Simulation summary

[rev-vdW-DF2] the reaction SiHCl3* → SiHCl2* + Cl* on Si-terminated C54-TiSi2(111) precovered with 3.9 (Cp) per nm², 1.82 nm² cell (remark: this method missed its lab check on clean surfaces' barriers; the layer has a lower arrangement that the search missed; the clean surface's cell may differ in width): ΔE_a,app (covered − clean), with gas-phase reference states = 1.28 eV
[DLPNO-CCSD(T)/CBS//B3LYP-D4 plus ωB97M-V/SMD solvation] aqueous cleavage of the Si-C bond of Si(OH)2-CH2 in the ring Si(OH)2CH2(SiH2CH2) (a cluster model of SiC or SiCO) by water, pure water, 3 explicit water molecules added, direct reaction, no adduct formed (remark: this method missed its lab check): ΔG‡ at 25 °C (maximum rise in G from the reactants or any prior minimum) = 130.9 kJ mol⁻¹, lg(k/s⁻¹) per bond from Eyring theory in pure H2O at 25 °C = -10.1
[r2SCAN+rVV10] individual Sn atom on the (110) surface of Cu: nearest Cu neighbor distance in the transition-state geometry of the most favorable hop = 2.47 Å, height above the topmost atom of the clean surface at the saddle point of the lowest-barrier hop = 1.44 Å, q_Bader(TS), lowest-barrier hop = 0.27 e, Hirshfeld spin moment (absolute value) of the diffusing adatom at the top of the lowest hopping barrier = 0.00 μB
[RPBE//r2SCAN+rVV10] surface-fluorinated α-Al2O3(0001), 10.2 F nm⁻², reaction Al(SCH3)3* → Al vacancy + Al(SCH3)3(g) at a top Al atom (originally bonded to 3 F and 3 O), surface: rebuilt, cell area: 1.37 nm² (remark: not checked against measurements; a state may be metastable; the surface has many rebuilt forms, and lower ones may exist): energy change on desorption of the etch product = 3.07 eV
[r2SCAN on HSE06 geometries] o-HfO2 in Pca2_1, no. 29, complex formed by a F-on-O substitution and a Ti-on-Hf substitution, defect charge 0, S = 1/2, O position (3 × Hf, d_avg = 2.10 Å), ~C1 point symmetry (remark: the electron may be partly the host's own): combined contribution of all fluorine atoms to the net spin magnetisation = 0.02 electrons, combined contribution of all hafnium atoms to the net spin magnetisation = 0.02 electrons, combined contribution of all oxygen atoms to the net spin magnetisation = 0.06 electrons, combined contribution of all titanium atoms to the net spin magnetisation = 0.90 electrons
[HSE06 on r2SCAN geometries] Si in Fd-3m, no. 227, interstitial K at the perfect screw dislocation, Burgers vector 1/2⟨110⟩, line along ⟨110⟩, core structure: glide set, reconstructed with a double period, one defect per 15.4 Å of line (remark: the same calculation in r2SCAN missed its lab check; the core shifts or is rebuilt, so it depends on the defects' spacing): defect–dislocation interaction energy at defect charge q = +1, with attraction counted as positive = 5.01 eV
[HSE06 on r2SCAN geometries] non-crystalline In–Ga–Zn oxide with [In]:[Ga]:[Zn] = 3:1:2, In atom (bonded to 6 O; 3.75 Å from the defect) at an O vacancy holding two H (charge 0; as two H on metals; the missing O was bonded to 2 In, 1 Ga and 1 Zn; nearest metals In at 2.0 Å, In at 2.2 Å, Ga at 2.3 Å, Zn at 2.8 Å and Ga at 3.3 Å) (remark: such values missed their lab check, which had only other elements; a learned potential made the glass; includes a lasting rearrangement of the glass): quadrupole coupling constant C_Q of ¹¹⁵In = 374 MHz
[RPBE on r2SCAN+rVV10 geometries] a shorted capacitor of polar (Pca21) Hf0.5Zr0.5O2 (111) between Rh(111) electrodes, 6 cation planes thick, ordered alloy, fcc Rh strained to fit the film, abrupt single-domain model, polarization counted from cubic fluorite, with 1 O removed for each outermost cation at its top interface, polarized away from the top interface (remark: not checked against measurements; includes any change in the interface's reconstruction): energy relative to the stoichiometric interface (O2 reference at 0 K, uncorrected) = 2.94 eV per O removed
[DFT-HSE06] O on C's site near the interface of SiO2 on the polar faces of 4H-SiC, 0.1 Å into the amorphous SiO2 from interface 2, the C face, (000-1), of 4H-SiC against SiO2, at a site bonded to 4 Si (remark: one site in one model; this method missed its lab check; includes rebonding): fixed-geometry +1 → 0 level above the valence-band edge of 4H-SiC = 2.92 eV, relaxation energy after the vertical transition from charge +1 to 0 = 1.10 eV, fixed-geometry 0 → +1 level above the valence-band edge of 4H-SiC = 0.23 eV, relaxation energy after the vertical transition from charge 0 to +1 = 1.60 eV, ΔQ = (Σ m_i ΔR_i²)^½ between charge states +1 and 0 = 8.5 amu^½ Å
[HSE06 ΔSCF on r2SCAN geometries] 4H-SiC in P63mc, Mg on Si's site next to interstitial O, 4H polytype, charge 0, on the C site with 4 Si at 1.88 to 1.90 Å and the Si site with 4 C at 1.88 to 1.89 Å, atom: Mg with 1 O at 1.97 Å and 4 C at 2.03 to 2.41 Å, part of the defect (remark: such values missed their lab check, which had only other elements; the frozen core may make Mg's shifts 10 to 20% too large): Mg 2p core-level shift with respect to Mg_Si in the -2 charge state = 1.68 eV
[r2SCAN molecular dynamics] GaInO4Zn, recoiling O atom, layered Ga/Zn-ordered phase, axes b < a < c, first shell 2 Ga and 2 Zn, N = 182, 0 K, initial velocity along [0.08 1 0.03], 40° from the nearest neighbour bond, O atom 3.2 Å along the track at 0.6 Å impact parameter, one trajectory, recoil energy 17.2 eV: final N_vac(Ga) = 0.00, final N_vac(In) = 0.00, final N_vac(O) = 1, final N_vac(Zn) = 0.00, number of displaced atoms remaining (interstitial, off-site or antisite) = 2, N_repl (same-species replacements) = 0.00
[harmonic transition-state theory on r2SCAN+rVV10//rev-vdW-DF2] HCOOH(ads) → HCOO(ads) + H(ads) on Ru(0001) at a PF3 precoverage of 2.9 nm⁻², slab cell with a surface area of 1.02 nm² (remark: the same calculation in rev-vdW-DF2 missed its lab check on clean surfaces' barriers; any barrier to entering the layer is left out): log10 of the reactive sticking coefficient at 300 °C, neglecting site blocking by the layer = 0.0
[r2SCAN+rVV10] bilayer of PtSSe (Se-Pt-S from the bottom) on PtSSe (S-Pt-Se from the bottom) sliding from AbC AcB to AbC BaC stacking, site letters run upward through the stack, cations lowercase and anions uppercase (remark: not checked against measurements): interlayer sliding barrier per unit area = 1.811 meV Å⁻², interlayer shear strength = 443 MPa, monolayer (1L) 2D stiffness C11 = 86.8 N/m, monolayer (1L) 2D stiffness C12 = 23.6 N/m
[DFT-r2SCAN] amorphous InGaO_x (In/Ga = 1/1), 36 In atoms, defect-free quenched configuration #5 (remark: such values missed their lab check, which had only other elements; a learned potential made the glass): overall mean magnitude of the ¹¹⁵In NMR quadrupolar coupling C_Q = 193 MHz, mean absolute value of C_Q (e²qQ/h) for ¹¹⁵In in the 20 InO5 polyhedra = 193 MHz, mean absolute value of C_Q (e²qQ/h) for ¹¹⁵In in the 15 InO6 polyhedra = 191 MHz
[DFT-HSE06] ordered Hf0.5Zr0.5O2 in Pc, no. 7, complex formed by a Ga-on-Hf substitution and interstitial H, polar orthorhombic phase, Hf and Zr in alternate (001) planes, charge -1, spin 1/2, about C1 symmetry, nucleus: Zr with 7 O at 2.03 to 2.28 Å, 3.28 Å from the atom with the most spin (remark: this charge is never the stable one): C_Q(⁹¹Zr) = -23.3 MHz, electric field gradient asymmetry parameter = 0.82, atomic spin population (Voronoi partitioning) = 0.004 electrons, s contribution to the site's PAW-sphere spin magnetisation = 0.001 electrons, atomic d spin population ρ_d (PAW sphere) = 0.002 electrons
[HSE06 on r2SCAN geometries] non-crystalline In–Ga–Zn oxide with [In]:[Ga]:[Zn] = 5:1:3, O atom (bonded to 1 In and 2 Zn; 1.89 Å from the defect) at an O vacancy holding two H (charge +2; as one H on metal and a hydroxyl; the missing O was bonded to 2 In, 1 Ga and 1 Zn; nearest metals In at 2.2 Å, Zn at 2.2 Å, In at 2.3 Å, Ga at 2.3 Å and In at 3.4 Å) (remark: such values missed their lab check; a learned potential made the glass): electric quadrupole coupling constant C_Q of the O-17 nucleus = 4.62 MHz
[r2SCAN-D4/SMD//B3LYP-D4] Si-N bond scission by aqueous HF in Si(OH)3-NHSiH3 (a model cluster for Si3N4), 1 further explicit water, etchant at 1 mol/L, associative path (remark: this method missed its lab check): complexation free energy at 25 °C (reactant complex minus separated reactants) = 16.6 kJ mol⁻¹, first transition-state free energy referenced to the reactants at infinite separation (silicon–fluorine bond formation, 25 °C) = 55.7 kJ mol⁻¹, Gibbs free energy change for forming the intermediate adduct from the separated reactants at 25 °C = -19.6 kJ mol⁻¹, G(TS2) − G(separated reactants) for the Si–N bond-breaking step at 25 °C = -16.5 kJ mol⁻¹, free energy of the product complex with respect to the isolated reactants at 25 °C = -45.0 kJ mol⁻¹
[r2SCAN+rVV10//rev-vdW-DF2] CHCHCCH(O)CH2CHCC on Rh(100) (remark: the same calculation in rev-vdW-DF2 missed its lab check): ΔE_f (vs. CH4(g), H2O(g), H2(g)) = 8.35 eV
[LAK on r2SCAN geometries] P-4m2 InAlP2 with 3.4×10²⁰ Zn atoms/cm³ occupying 3.12% of the Al positions, chemically ordered alloy, periodic neutral impurities, r2SCAN lattice of the undoped host, spin-orbit coupling neglected (remark: the same calculation in HSE06 missed its lab check): optical effective mass of holes m*_opt = 0.645 m_0, unscreened free-carrier plasma energy = 0.853 eV
[DD-r2SCAN] 2H-AlN, complex formed by a Mg-on-Al substitution and interstitial H, μ_tot(q = +1) = 1 μB, μ_tot(q = 0) = 0 μB: ΔQ in the one-dimensional configuration coordinate diagram (+1/0) = 1.30 amu^½ Å, largest single-atom relaxation between charge states +1 and 0 = 0.16 Å
[ωB97M-V/SMD//B3LYP-D4] aqueous cleavage of the Si-Si bond of SiH(NH2)2-SiH3 (a cluster model of silicon-rich nitride) by F⁻, plus 3 explicit H2O, etchant conc. 1 M, proceeding associatively (remark: this method missed its lab check): free energy of the product complex with respect to the isolated reactants at 25 °C = -81.8 kJ mol⁻¹
[PBEsol ΔSCF on r2SCAN+rVV10 geometries] hydroxylated bixbyite In2O3(111) surface with 3.4 bridging OH groups per nm², surface O atom (bonded to H and 2 In; donating an H bond to O; 0.6 Å below the adsorbate-free surface's top heavy atom) beside reacted SiMe3Cl (split into C3H9Si (on O) and Cl (on In)), adsorption density 0.56 nm⁻² (remark: its lab check passed, but had no case like this; other products may be lower): O 1s binding energy (referenced to the vacuum level of the adsorbate-free surface, calibrated to one measured line) = 534.98 eV, ΔE_B(O 1s) relative to the substrate line = 0.93 eV
[DFT-HSE06] β-Ga2O3 in C2/m, no. 12, complex formed by a Be-on-Ga substitution and an In-on-Ga substitution, charge +1, spin 1, on the Ga site with 4 O at a mean 1.84 Å and the Ga site with 6 O at a mean 2.00 Å, about C1 symmetry, nucleus: Ga with 4 O at 1.82 to 1.93 Å, 3.2 Å from the atom with the most spin (remark: the sign means little, as η is near 1): ⁶⁹Ga nuclear quadrupole coupling eQV_zz/h = 30.1 MHz, electric field gradient asymmetry parameter = 0.92
[ωB97M-V/SMD//B3LYP-D4] second TS of Si-N bond scission by the HF2⁻ ion in aqueous solution (SiF3-NHSi(NH2)3 cluster model of silicon nitride), 3 further explicit waters, etchant at 1 mol/L, associative path; at this point: Si-F forms: Si(central)–N(leaving) Wiberg index = 0.70, IAO charge on the central Si atom = 1.97 e, partial charge on the leaving nitrogen from intrinsic atomic orbital analysis = -1.19 e, Wiberg bond index of the forming Si–F bond = 0.12
[HSE06 ΔSCF] Si2N2O layer on the (001) surface of silicon, N atom (bonded to 3 Si at 1.69 to 1.78 Å; 4.3 Å from the defect's centre; 1.7 Å into the amorphous Si2N2O from the interface) at an N vacancy (charge +1; 0.7 Å into the amorphous Si2N2O from the interface) in a stack (remark: atoms' shifts narrowly missed their lab check; one small model of the interface; atoms move off their sites; not converged with the cell's size): change in the same atom's N 1s binding energy on introducing the defect = 0.01 eV
[LAK on r2SCAN geometries] amorphous InGaO_x (In/Ga = 1/5), Ga atom (bonded to 4 O; 1.88 Å from the defect) at an O vacancy (charge +2; the missing O was bonded to 1 In and 2 Ga; nearest metals Ga at 1.9 Å, In at 2.2 Å, Ga at 2.3 Å, Ga at 3.2 Å and Ga at 3.3 Å) (remark: such values missed their lab check; a learned potential made the glass): quadrupole interaction constant C_Q of the ⁷¹Ga nucleus = 32.6 MHz
[r2SCAN+rVV10//rev-vdW-DF2] the reaction SiH3CH3* → CH3* + SiH3* on Ni/Si-terminated NiSi(111) precovered with 1.9 Me-amd per nm², 1.54 nm² cell, Me-amd: N,N'-dimethylacetamidinate (remark: the same calculation in rev-vdW-DF2 missed its lab check on clean surfaces' barriers; the layer rearranges into a higher form than its reference, and a lower one may exist; the barrier may be too high, as the path starts above the reactants' lowest state; the search may have missed a lower arrangement of the layer; only an estimate, as no saddle converged): reverse barrier referenced to the products adsorbed separately = 2.34 eV
[DD-PBE0 on HSE06 geometries] ZB InP, complex formed by a Si-on-In substitution and an In vacancy defect, charge -1, spin 1/2, about C1 symmetry, nucleus: P with 4 In at 2.56 to 2.57 Å, 4.09 Å from the atom with the most spin: atomic spin population (Voronoi partitioning) = 0.044 electrons
[r2SCAN+rVV10] bare Al(111) surface, band of the Al-Si stretch of Si bonded to Al and three C (mixed with the motion of the slab's own bonds; one mode per cell) at the reacting site after the step SiMe3(NMe2) → SiMe3* + NMe2*, 1.1 nm² per periodic cell (remark: the product may have lower forms): average length of the stretching bonds = 2.540 Å, Cartesian interatomic force constant along the bond = 4.1 eV/Å², contrib. of named motion to band = 70 %
[DD-RSH-CAM] rhombohedral FOY in R-3m, no. 166, Au-on-Y substitution (remark: this charge state isn't settled): shortest Au–O separation, defect charge +1 = 1.91 Å, off-center displacement of Au (charge state +1) = 1.04 Å, shortest Au–O separation, defect charge 0 = 1.90 Å, off-center displacement of Au (charge state 0) = 1.05 Å, shortest Au–O separation, defect charge -1 = 2.04 Å, off-center displacement of Au (charge state -1) = 0.84 Å
[HSE06 on r2SCAN geometries] non-crystalline In–Ga–Zn oxide with [In]:[Ga]:[Zn] = 2:3:1, Ga atom (bonded to 4 O at 1.83 to 1.88 Å) (the 3rd highest in coupling of 5 such), defect-free quenched configuration #3 (remark: such values missed their lab check; a learned potential made the glass): quadrupole interaction constant C_Q of the ⁷¹Ga nucleus = 14.6 MHz
[LAK on r2SCAN geometries] amorphous GaZnO_x (Ga/Zn = 2/1), Zn atom (bonded to 4 O; to 5 O without the defect; 2.11 Å from the defect) at an O vacancy (charge +2; the missing O was bonded to 2 Ga and 1 Zn; nearest metals Ga at 2.1 Å, Zn at 2.1 Å, Ga at 2.5 Å, Zn at 2.8 Å and Ga at 3.1 Å) (remark: such values missed their lab check; a learned potential made the glass; includes a lasting rearrangement of the glass; the sign means little, as η is near 1): ⁶⁷Zn quadrupole coupling constant (C_Q) = 19.9 MHz